Computed values

Calculations on a neutral W-on-Nb antisite in Ta2NbW5 (Pmm2) (32-atom cell) with r²SCAN+SOC yield a density of electronic states g(E) within roughly 0.4 eV on either side of the Fermi level of 0.723 states/eV per atom.
With DFT-r2SCAN, we obtain for intermetallic WNi2Pt4Cu5 (Cm) a density of electronic states g(E) within roughly 0.4 eV on either side of the Fermi level of 0.524 states/eV per atom and a ΔE_mix vs. Cmmm WPt6Cu5 and Cmmm WNi6Cu5 of -8.417 meV/atom.
With r²SCAN+rVV10, we obtain for intermetallic YMnCo4 (F-43m) a density of electronic states g(E) within roughly 0.4 eV on either side of the Fermi level of 0.836 states/eV per atom, a spin polarization P close to the Fermi level of -63.12 % and a maximum atom-resolved spin moment of 3.959 μB.
With DFT-r2SCAN, we obtain for a Lu(Y) center (next to 6 Zn) in intermetallic YZnSn (P63/mmc) (site fraction 1/12) a density of electronic states g(E) within roughly 0.4 eV on either side of the Fermi level of 0.170 states/eV per atom.
With DFT-PBEsol, we obtain for a Ca(Mg) center in ordered Mg0.5Zn0.5La2 (P4/mmm) (site fraction 1/4) a density of electronic states g(E) within roughly 0.4 eV on either side of the Fermi level of 1.264 states/eV per atom.
With DFT-PBEsol, we obtain for intermetallic MnFeAu4Ag12 (P-1) a density of electronic states g(E) within roughly 0.4 eV on either side of the Fermi level of 0.441 states/eV per atom, a spin polarization P close to the Fermi level of -37.76 %, a shear modulus (VRH average) of 36.76 GPa, a Hill Young's modulus E_H of 100.9 GPa, a maximum phonon frequency at Γ (simulation cell) of 186.6 cm⁻¹ and a maximum atom-resolved spin moment of 4.093 μB.
With DFT-HSE06, we obtain for a Ru(Hf) center (12-fold site) in hafnium telluride Hf5Te4 (I4/m) (site fraction 1/15) a density of electronic states g(E) within roughly 0.4 eV on either side of the Fermi level of 0.466 states/eV per atom.
Calculations on a Cu(Si) center in Mn5Si3-type Zr5Si3 (P63/mcm) (site fraction 1/12) with DFT-PBEsol yield a density of electronic states g(E) within roughly 0.4 eV on either side of the Fermi level of 0.599 states/eV per atom.